Relaxed structures from a DFT study of the reaction CH3OH* → CH3O* + H* on Rh(211) precovered with 9.4 CO per nm²

They can include metastable forms and reference structures, such as a clean host or a free molecule. Learned potentials proposed many of the starting structures, and made any amorphous part.

A slab (C10O10Rh72), relaxed in rev-vdW-DF2 with the first 36 atoms held:
92
Lattice="10.4379 0 0 -2.0876 10.227 0 0 0 25" pbc="T T F"
Rh 9.394 0.852 6
Rh 7.307 2.557 6
Rh 5.219 4.261 6
Rh 3.131 5.966 6
Rh 1.044 7.67 6
Rh -1.044 9.375 6
Rh 3.479 0 6.778
Rh 1.392 1.704 6.778
Rh -0.696 3.409 6.778
Rh 7.654 5.114 6.778
Rh 5.567 6.818 6.778
Rh 3.479 8.523 6.778
Rh 5.915 0.852 7.556
Rh 3.827 2.557 7.556
Rh 1.74 4.261 7.556
Rh -0.348 5.966 7.556
Rh 8.002 7.67 7.556
Rh 5.915 9.375 7.556
Rh 0 0 8.334
Rh 8.35 1.704 8.334
Rh 6.263 3.409 8.334
Rh 4.175 5.114 8.334
Rh 2.088 6.818 8.334
Rh 0 8.523 8.334
Rh 2.436 0.852 9.112
Rh 0.348 2.557 9.112
Rh 8.698 4.261 9.112
Rh 6.611 5.966 9.112
Rh 4.523 7.67 9.112
Rh 2.436 9.375 9.112
Rh 6.959 0 9.89
Rh 4.871 1.704 9.89
Rh 2.783 3.409 9.89
Rh 0.696 5.114 9.89
Rh -1.392 6.818 9.89
Rh 6.959 8.523 9.89
Rh 7.302 2.551 10.639
Rh 3.13 5.966 10.643
Rh 1.046 7.673 10.635
Rh -1.043 9.374 10.643
Rh 9.393 0.852 10.655
Rh 5.219 4.26 10.655
Rh 1.386 1.693 11.424
Rh 9.718 3.394 11.427
Rh 7.644 5.087 11.427
Rh 5.557 6.81 11.424
Rh 3.463 8.508 11.436
Rh 1.381 10.209 11.436
Rh 5.905 0.841 12.198
Rh 3.822 2.548 12.213
Rh 1.769 4.258 12.181
Rh -0.344 5.971 12.152
Rh 7.994 7.698 12.181
Rh 5.908 9.368 12.213
Rh 8.331 1.704 12.983
Rh 6.266 3.389 12.983
Rh 2.047 6.795 12.973
Rh -0.014 8.478 12.973
Rh 4.169 5.08 13.096
Rh 8.319 10.214 13.096
Rh 0.337 2.568 13.742
Rh 6.624 5.957 13.741
Rh 2.412 0.799 13.852
Rh 8.673 4.231 13.858
Rh 4.476 7.637 13.852
Rh 2.389 9.317 13.918
Rh 0.7 5.096 14.449
Rh 9.029 6.818 14.449
Rh 7.014 0.067 14.563
Rh 4.925 1.772 14.563
Rh 2.768 3.428 14.605
Rh 6.98 8.511 14.605
C 0.555 0.878 14.883
C 4.925 5.833 14.883
C 3.185 8.093 15.332
C 1.03 9.852 15.332
C 8.617 4.161 15.716
C 6.446 1.503 15.884
O 0.267 0.759 16.028
C 1.856 4.579 16.011
O 4.866 5.527 16.028
C 8.29 7.847 16.011
C 3.873 2.621 16.094
C 5.968 9.433 16.094
O 2.997 7.792 16.445
O 0.772 9.608 16.445
O 6.795 1.931 16.91
O 8.596 4.135 16.866
O 1.858 4.845 17.145
O 8.551 7.903 17.145
O 3.858 2.549 17.257
O 5.901 9.403 17.257
